r²SCAN predicts that rhombohedral TiTaRuNi3 intermetallic [No. 160] has a calculated band gap of 0.0 eV.
r²SCAN predicts that CaAu2Sn2 [C2/m] has a mean distance from Au to its 6 nearest neighbours of 2.810 Å.
PET-OMat-S (machine-learned potential) predicts that monoclinic Pb3Sn3SeSTe4 [No. 6] (superlattice, 1/1 stacking) has a volume of 32 Å³/atom.
PET-MAD-S 1.6+D3(BJ) (machine-learned potential) predicts that cubic Sr2CuBi intermetallic [No. 225] has a shear modulus (Hill average) of 15.19 GPa, a Young's modulus (Hill average) of 39.27 GPa, an elastic constant C11 of 61.35 GPa, an elastic constant C12 of 16.64 GPa, an elastic constant C44 of 11.68 GPa and a highest zone-centre vibration of the computed cell of 115.9 cm⁻¹.
r²SCAN predicts that ZrTiIr6 [Fm-3m] (1 + 1 superlattice) has a volume of 15 Å³/atom.
r2SCAN+SOC predicts that hexagonal YAgGe (yttrium silver germanide) [No. 194] has a formation energy of -0.7 eV/atom.
GGA-PBEsol predicts that orthorhombic Zr2CN [No. 47] (superlattice, 3/3 stacking) has an elastic Debye temperature of 719.0 K.
r²SCAN predicts that hexagonal BiCuPtBa2Sb [No. 187] (superlattice, 1/1 stacking) has a density of states within about 0.4 eV of the Fermi level of 0.419 states/eV per atom.
r²SCAN gives monoclinic GdKSeS [No. 10] a net magnetic moment of 1.8 μB/atom.
r²SCAN gives tetragonal LaPtAuZn2 intermetallic [No. 129] a density of states within about 0.4 eV of the Fermi level of 0.554 states/eV per atom.
WC gives tetragonal nickel oxide [No. 131] a bulk modulus of 207 GPa. As measured, NiO (Fm-3m) has a bulk modulus of 191 GPa.
GGA-PBEsol gives trigonal KCs5SbAs [No. 156] (superlattice, 2/2 stacking) a volume of 48 Å³/atom.
PET-MAD-S 1.6 (machine-learned potential) predicts that Sc2GeS [R-3m] has a formation energy of -1.5 eV/atom.
GGA-PBEsol predicts that orthorhombic TiTaCo intermetallic [No. 69] has a density of states within about 0.4 eV of the Fermi level of 1.179 states/eV per atom.
r²SCAN predicts that Rb2AlGaS4 [Pm] (2 + 2 superlattice) (remark: doubtful) has a hole mass (harmonic mean over directions) of 2.444 m_e.
r²SCAN predicts that Ba2Mg4Au2ZnCd [P4mm] (2 + 2 superlattice) has a volume of 26 Å³/atom.
HISS gives orthorhombic Ga4InAlAu2La2 [No. 25] (superlattice, 1/1 stacking) a calculated band gap of 0.0 eV.
SG4 gives orthorhombic Zn2Ir2VTiMg2 [No. 31] (superlattice, 2/2 stacking) a formation energy of -0.3 eV/atom.
r²SCAN predicts that monoclinic K2InGaS4 (potassium indium gallium sulfide) [No. 5] (superlattice, 1/1 stacking) has a formation energy of -1.1 eV/atom.
r²SCAN predicts that RuBC [P21/m] (2 + 2 superlattice) has a formation energy of 0.3 eV/atom.
HSE gives Na4SiGeO6 [Cm] (1 + 1 superlattice) a density of 2.976 g/cm³, a mean distance to the nearest neighbour of 1.875 Å, a lattice constant a of 6.169 Å, a lattice constant b of 10.71 Å, a lattice constant c of 4.878 Å and a β of the conventional cell of 90.10 °.
EAM (force field) predicts that PdPtNi6 [P-6m2] (1 + 1 superlattice) has an elastic Debye temperature of 332.4 K.
r2SCAN+rVV10 gives tetragonal Cr4Ga intermetallic [No. 87] (remark: doubtful: it includes the strain energy of another functional's geometry) a formation energy of 0.2 eV/atom.
PBEsol+DMFT gives tetragonal PdNi3Ge2 (palladium nickel germanide) [No. 99] a largest lasting moment of a d shell in the paramagnet of 0.027 μB, a largest instantaneous moment of a d shell of 0.987 μB and a mass enhancement of the quasiparticles of 1.195.
r²SCAN gives monoclinic Cd2ZnHgS4 (cadmium zinc mercury sulfide) [No. 7] (superlattice, 2/2 stacking) a mean distance from Hg to its 4 nearest neighbours of 2.583 Å and a mean distance from Zn to its 4 nearest neighbours of 2.361 Å.
LAK predicts that monoclinic VAgAu intermetallic [No. 12] (superlattice, 2/2 stacking) (remark: doubtful: it includes the strain energy of another functional's geometry) has a formation energy of 0.3 eV/atom.
HSE03 predicts that rhombohedral cadmium cyanamide [No. 166] has an onset of strong absorption (10 per μm) of 5.001 eV, a reflectance at 589 nm of 12.02 %, a refractive index at 589 nm of 2.062, an extinction coefficient at 589 nm of 0.000, a refractive index at 193 nm of 2.048 and an extinction coefficient at 193 nm of 0.913.
SevenNet-l3i5 (machine-learned potential) gives LiRuNiGa [F-43m] a formation energy of -0.2 eV/atom.
r2SCAN+D3(BJ) predicts that a sheet of Ni3GeTe2 (two layers, turned 180°, Te over Ge) has a density of states within about 0.2 eV of the Fermi level of 0.543 states/eV per atom and a binding energy of the two layers of 0.568 J/m².
optB86b-vdW predicts that Cr3Cu [Pm-3n] has a density of states within about 0.4 eV of the Fermi level of 1.135 states/eV per atom.
GGA-PBEsol gives tetragonal Fe2Co4ZnSi (iron cobalt zinc silicide) [No. 129] (superlattice, 2/2 stacking) a shear modulus (Hill average) of 101.8 GPa, a Young's modulus (Hill average) of 265.0 GPa, a Poisson's ratio (Hill average) of 0.302, a longitudinal speed of sound in a polycrystal of 6.522 km/s, a transverse speed of sound in a polycrystal of 3.475 km/s and an elastic Debye temperature of 522.0 K.
LDA+U gives tetragonal Zn2YLaAs2O2 [No. 99] (superlattice, 1/1 stacking) a bulk modulus of 85 GPa.